We ran MACE-MPA-0 (machine-learned potential) on Ge2BiGaTe5 in P3m1, #156 (P3m1 atomic arrangement with 40% mixed pairs) (remark: doubtful: it includes the strain energy of another functional's geometry) and found that its energy measured from that of the P3m1 ordering with an unlike-pair fraction of 20% is 1.933 meV atom⁻¹.